reaction Rh(EtCp)(CO)2(g) → Rh(s) + cyclo[C(CHCH3)CHCHCHCH](g) + 2 CO(g) + 1/2 H2(g)
functional: CCSD(T) with measured sublimation enthalpies
heat of reaction at 298 K (ΔH): 1.85 eV